Simulation summary

| Crystal | Symmetry | Method | Formation energy [eV per atom] |
|---|---|---|---|
| ZnBe₃₁O₃₂ | I4̄m2 | r2SCAN | -2.91 |